DFT results

Task: estimate the r²SCAN result for the (001) surface of Zr4TiN5 (I4/m).
Answer: r2SCAN molecular adsorption energy of H2 -0.12 eV